Computed values

| compound | space group | case | functional | remark | result |
|---|---|---|---|---|---|
| GaAlS₃ | Cmc2₁ | - | r²SCAN+rVV10 | - | per-axis rms displacement of Ga atoms from equilibrium at 298 K 0.094 Å; per-axis rms displacement of Al atoms from equilibrium at 298 K 0.093 Å; per-axis rms displacement of S atoms from equilibrium at 298 K 0.089 Å |
| BaAu₄Sb₄ | P4₂/n | - | r²SCAN+rVV10 | - | size of the Au NMR quadrupolar coupling C_Q 332 MHz; Au NQR frequency ν_NQR (highest line) 187 MHz |
| FeCoSi | P-3m1 | - | DFT (r2SCAN) | - | nearest-neighbour Co–Si distance 2.38 Å; nearest-neighbour Fe–Co distance 2.40 Å; nearest-neighbour Fe–Si distance 2.41 Å |
| Au₂ZnGa₂ | P3̄m1 | - | DFT (r2SCAN) | - | V_zz(Au) 4.32 ×10²¹ V/m²; asymmetry parameter η of the Au EFG tensor 0.00; size of the Au NMR quadrupolar coupling C_Q 57.2 MHz; Au NQR frequency ν_NQR (highest line) 28.6 MHz |
| MgCd2ZnTe4 | I-4 | Mn on Mg's site, in the growth that favours it most | r²SCAN+rVV10 with HSE06 band edges | - | midgap formation energy 0.05 eV |
| HfRhPtGa | I4̄m2 | - | DFT (r2SCAN) | - | V_zz(Pt) -3.13 ×10²¹ V/m²; asymmetry parameter η of the Pt EFG tensor 0.00 |
| Ba₂UO₂(PO₄)₂ | P1̄ | hole-type charge carriers | r²SCAN + SOC | The holes are so heavy that they may hop rather than move in bands, which the calculation assumes | maximum power factor divided by relaxation time at 900 K 1.4 ×10¹⁰ W/(m K² s) |
| Ti₅Co₃ | P6₃/mcm | - | r²SCAN + SOC | - | Co orbital magnetic moment (spin quantization axis along c) 0.012 μ_B; orbital moment per Co atom (M ∥ a) 0.014 μ_B |
| Li₂IrO₃ (lithium iridate) | C2/c | - | DFT (r2SCAN) | - | splitting of the top two valence bands 0.00 eV |
| I4/mmm WSi2(001) on Ia-3 In2O3(100) | - | - | r²SCAN+rVV10 | this method failed a lab check: work of separation | work of separation 2.01 J/m^2 |
| Pd₅SbSe₂ | I4/mmm | - | r²SCAN+rVV10 | - | shear modulus 19.8 GPa; universal anisotropy factor A_U 1.7 |
| ZnBeTe₂ | Pmn2₁ | Ho(Zn) defect | r²SCAN+rVV10 with HSE06 band edges | 4f levels left out | transition level ε(-1/+1) measured from the VBM 1.71 eV; transition level ε(-1/+1) measured down from the CBM 0.86 eV |